Ga<sub>2</sub>NAs (space group P3m1, #156); SCAN; average DOS within approximately ±0.2 eV of the Fermi level: 0.121 states/eV per atom
S₂SeTeZn₄ (space group Cm, No. 8); PW91; hole effective mass (harmonic mean over directions): 0.309 m_0